Simulation summary

Q: What does PET-MAD-S 1.6 (machine-learned potential) give for orthorhombic Sc₂S₂Se [Immm]?
A: The K0 is 56 GPa.

Task: estimate the rev-vdW-DF2 result for trigonal Ga₆Te₂Se₃S [P3m1].
Answer: K0 29 GPa

Q: What does DFT-r2SCAN give for monoclinic IrHf₅ [C2/m]?
A: The K0 is 119 GPa.

Task: estimate the EAM (force field) result for orthorhombic Pd₆FeMg [Cmmm].
Answer: K0 160 GPa

Task: estimate the MACE-MPA-0 (machine-learned potential) result for orthorhombic TaTi₃CN [Amm2].
Answer: K0 222 GPa

Task: estimate the PET-MAD-S 1.6 (machine-learned potential) result for tetragonal ZrMgN₂ [I4₁/amd].
Answer: K0 187 GPa

Task: estimate the MACE-MPA-0 (machine-learned potential) result for monoclinic GaRuO₄ [P2₁/c].
Answer: K0 175 GPa

Q: What does BEEF-vdW give for tetragonal ZnCdLa₂P₂O₂ [P-4m2]?
A: The K0 is 66 GPa.

Task: estimate the SevenNet-0+D3(BJ) (machine-learned potential) result for monoclinic C₉H₁₄F₆N₂O₄ [P2₁].
Answer: K0 11 GPa

Task: estimate the PET-MAD-S 1.6 (machine-learned potential) result for rhombohedral RbIF₆ [R-3m].
Answer: K0 14 GPa

Task: estimate the DFT-PBEsol result for cubic PbZn₃Te₄ [Pm-3m].
Answer: K0 57 GPa

Q: What does DFT-PBEsol give for tetragonal Ca₂Sr₂Sb₂S [I4/mmm]?
A: The K0 is 41 GPa.

Q: What does MACE-MPA-0 (machine-learned potential) give for rhombohedral Zn₃HgS₂Se₂ [R3m]?
A: The K0 is 54 GPa.

Q: What does DFT-PBEsol give for Ba6ZrO8 [Fm-3m]?
A: The K0 is 82 GPa.

Q: What does CHGNet 0.3.0 (machine-learned potential) give for tetragonal AlCrLa₂O₆ [P4/mmm] (remark: not the ground state)?
A: The K0 is 171 GPa.

Task: estimate the DFT-PBEsol result for hexagonal AuMn₃V₂ [P6₃/mmc] (on the lattice of Nb2Mn3Au).
Answer: K0 155 GPa